Calculations on He interstitial migration in WSi2 (tungsten disilicide) (I4/mmm) (at the highest saddle for diffusion in three dimensions, He next to 1 W) with r2SCAN yield a vibrational quantum of He for the lower of two modes orthogonal to the reaction coordinate (rigid host) of 77 meV and a higher He vibrational frequency ħω normal to the jump path in a rigid host lattice of 185 meV.